Task: estimate the r2SCAN+rVV10 result for Bi2MgNa2Sr (Pmc2_1).
Answer: distance to the next valence band 0.03 eV

Task: estimate the r2SCAN result for Sr(NO3)2 (strontium nitrate) (Pa-3).
Answer: distance to the next valence band 0.00 eV

Q: What does r2SCAN+rVV10 give for C10H16N10OS2 (P-1)?
A: The distance to the next valence band is 0.05 eV.

Q: What does r2SCAN give for O9S2TlV (P2_12_12_1)?
A: The distance to the next valence band is 0.00 eV.

Q: What does r2SCAN+rVV10 give for Ba2Sb2Se5 (P2_1)?
A: The distance to the next valence band is 0.13 eV.

Task: estimate the r2SCAN+rVV10 result for C19H12BrN (P-1).
Answer: distance to the next valence band 0.01 eV

Q: What does r2SCAN give for BaN2Zr (I-42d)?
A: The distance to the next valence band is 0.00 eV.

Task: estimate the r2SCAN+rVV10 result for Br6DyFr2Na (Fm-3m).
Answer: distance to the next valence band 0.00 eV

Q: What does r2SCAN give for Sc2Se3 (C2/c)?
A: The distance to the next valence band is 0.03 eV.

Task: estimate the r2SCAN result for Ac2N6P2Zr (R-3m).
Answer: distance to the next valence band 0.65 eV

Task: estimate the r2SCAN result for LiSr2BiO (P4/mmm).
Answer: distance to the next valence band 0.69 eV

Task: estimate the r2SCAN+rVV10 result for C14H14FNO2 (P-1).
Answer: distance to the next valence band 0.01 eV

Task: estimate the r2SCAN+rVV10 result for Cl8NaPb2Tl (P2/m).
Answer: distance to the next valence band 0.28 eV

Q: What does r2SCAN give for wurtzite-derived magnesium germanium nitride?
A: The distance to the next valence band is 0.01 eV.

Task: estimate the r2SCAN result for BaCO3 (R3m).
Answer: distance to the next valence band 1.09 eV

Task: estimate the r2SCAN+rVV10 result for C11H16Cl2N2OPdS (P-1).
Answer: distance to the next valence band 0.03 eV